## hexagonal CoRhTa [#194], biaxially strained by -1.5% in the (0001) plane
r²SCAN results
calculated bandgap: 0.0 eV

## tetragonal IrLiTl₂Cl₆ [#87]
SG4 results
formation energy from the elements: -0.9 eV atom⁻¹

## InAlPBi [P-4m2]
SCAN results
remark: doubtful: it includes the strain energy of another functional's geometry
formation energy from the elements: -0.2 eV atom⁻¹

## tetragonal ZnCs₂F₅ [#123], biaxially strained by +2% in the (001) plane
HSE results
softest optical mode frequency at q = 0 (negative if unstable): 47.88 1/cm

## monoclinic NiMo [#11]
r²SCAN results
formation energy from the elements: 0.0 eV atom⁻¹

## SrAl2O4 [Pnma]
SevenNet-0 (machine-learned potential) results
remark: without LO-TO splitting
highest phonon wavenumber at q = 0 (without LO–TO splitting): 737 1/cm

## Ba2GaTe4 [P21/m]
GGA-PBEsol results
incompressibility: 28 GPa

## monoclinic AgAuS₄ [#13]
r²SCAN results
calculated density: 5.747 g cm⁻³
mean NN distance: 2.188 angstrom
cell parameter a: 8.046 angstrom
cell length b: 4.242 angstrom
c-axis length: 8.648 angstrom
lattice angle β of the conventional cell: 122.0 degrees

## tetragonal Li₂NaRbTe₂ [#99]
PET-OMat-S (machine-learned potential) results
formation energy from the elements: -1.0 eV atom⁻¹

## hexagonal AlTi₄MgC₂ [#187]
MACE-MPA-0 (machine-learned potential) results
remark: without LO-TO splitting
highest phonon wavenumber at q = 0 (without LO–TO splitting): 550 1/cm

## tetragonal CdPd₅P [#123], same cell size and shape as Pd₅GaP
HSE results
calculated bandgap: 0.0 eV

## tetragonal SnAgCu [#129]
GGA-PBEsol results
density of states N(E) averaged over approximately EF ± 0.2 eV: 0.390 states/eV per atom
G_Hill: 13.65 GPa
Hill Young's modulus EH: 38.87 GPa
stiffness matrix element C11: 109.6 GPa
stiffness matrix element C12: 62.39 GPa
stiffness matrix element C13: 72.78 GPa

## cubic Co₃Cr [#221]
PBEsol+DMFT results
maximum dynamically screened moment of a d shell in the paramagnetic state: 0.554 Bohr magnetons
maximum short-time (τ = 0) d-shell moment: 2.106 Bohr magnetons
QP mass enhancement: 1.574

## orthorhombic Zn₂InBaGe [#44]
GGA-PBEsol results
incompressibility: 54 GPa

## tetragonal Zn₂AgZr [#123]
LAK results
atomic volume: 19 Å^3/atom

## monoclinic Nb₂NaRbO₆ [#6]
DFT-LDA results
remark: doubtful: the cell's symmetry or starting geometry may have kept it from a lower structure
effective mass of electrons: 0.40 m_0